Computed values

At the HSE06 level, the point defect Zn_{Au} in Sc4AuCu2Ga (R-3m) (on 1 of 4 sublattice sites) shows a near-Fermi-level density of states (DOS, window half-width ≈ 0.4 eV) of 0.503 states/eV per atom. According to LDA, Mg2CdS2Se (010) (Cmc21) (3.6 Å thick layer) has an electron affinity (EA) of 3.54 eV. At the HSE06 level, CoRhF6 (11-20) (R-3) (12.4 Å thick layer) shows an electron affinity (EA) of 7.81 eV. At the r²SCAN level, Ga substituting for Ge (site 1 of 2) in Y8AuGe5 (I-4) (1 in 10) shows a lattice parameter a of 8.831 angstrom, a unit cell dimension c of 8.924 angstrom, a mean dopant-site bond length (CN = 8) of 3.068 angstrom and a ΔV_atom/V_atom of 0.273 %. According to HSE06+D3(BJ), a 2D slab of SnTiNb2S8 (C2) (1 layer thick) has a near-Fermi-level density of states (DOS, window half-width ≈ 0.2 eV) of 0.283 states/eV per atom. According to r²SCAN, TlCoF6 (R-3) has a lattice parameter a of 5.114 angstrom and a unit cell dimension c of 14.22 angstrom. At the r²SCAN level, GaAl3As3Sb (11-20) (P3m1) (6.1 Å thick layer) shows a surface energy γ of 0.68 J m-2. At the PBEsol level, V5MnRu4 (P4/mmm) shows a volume per atom of 12.8 Å³ per atom.